Compound; Space group; Case; Method; Result
monoclinic NiAl2Cl8 (nickel(II) tetrachloroaluminate); No. 15; -; r2SCAN+U+rVV10; "hull distance 33 meV per atom; density ρ 2.45 g/cc"
Ag2Mn2GeS6; C2/m; -; r²SCAN; "averaged Ag self-IFC 56 N/m; averaged Mn self-IFC 139 N/m; averaged Ge self-IFC 145 N/m; averaged S self-IFC 119 N/m"
HoCrO3; Pnma; -; r2SCAN+U; "one-dimensional rms displacement of Ho atoms at 0 K 0.030 Å; one-dimensional rms displacement of Cr atoms at 0 K 0.034 Å; one-dimensional rms displacement of O atoms at 0 K 0.052 Å"
BaSi(BO3)2; R-3; at 600 K; r²SCAN; "third-order force as a percentage of the second-order force for classical thermal displacements 17; % of heat-carrying phonon scattering from 4ph processes 15; percentage of κ_lat carried by phonon coherences 14"